Simulation summary

rev-vdW-DF2 gives HgSbF3 (#160) a density of 5.76 g cm⁻³ and a formation energy ΔE_cp relative to the most competing phases of 97 meV per atom.